InIrY₄Ge₄ in C2/m, No. 12 by r²SCAN => states at the Fermi level 0.27 per eV per atom
TaMo2B4 in Immm by r²SCAN => states at the Fermi level 0.33 per eV per atom
CrCu₃Se₄ in I-42m, No. 121 by r²SCAN => states at the Fermi level 0.47 per eV per atom
AlPd₂Ca in R-3m, No. 166 by r²SCAN => states at the Fermi level 0.42 per eV per atom
CaPdBi in F-43m by r²SCAN+rVV10 => states at the Fermi level 0.71 per eV per atom
Hg4SeS3 in Pmn21 by r²SCAN+rVV10 => states at the Fermi level 0.004 per eV per atom
Ag4S2F in Cmcm by r²SCAN => states at the Fermi level 0.23 per eV per atom
AuRhMg₄La₂ in Amm2, No. 38 by r²SCAN => states at the Fermi level 0.52 per eV per atom
CmIn in P4/mmm, No. 123 by r²SCAN => states at the Fermi level 0.66 per eV per atom
Ga₁₀NiY₂ in I4/mmm, No. 139 by r²SCAN => states at the Fermi level 0.20 per eV per atom
Zr₂Sc₇ in Cmcm, No. 63 by r²SCAN => states at the Fermi level 1.05 per eV per atom
VTaP₄ in Cm, No. 8 by r²SCAN => states at the Fermi level 0.055 per eV per atom